Q: What does DFT (r2SCAN) give for ilmenite NiTiO<sub>3</sub>(11-20) in R-3 (5.0 Å slab) (remark: not the ground state)?
A: The magnetic moment per atom is 0.40 μB per atom.

Q: What does DFT (r2SCAN) give for CoAl<sub>2</sub>TeO<sub>8</sub>(100) in Cmmm (9.2 Å slab)?
A: The magnetic moment per atom is 0.19 μB per atom.